Simulation summary

Formula; Space group; Case; Method; Enthalpy relative to the P63/mmc structure [meV/atom]
zincblende gallium nitride; F-43m, #216; at a pressure of 1.5 GPa; rVV10; -417.0
silica; P4_12_12, #92; at a pressure of 4 GPa; non-SCC DFTB (tight binding); -127.3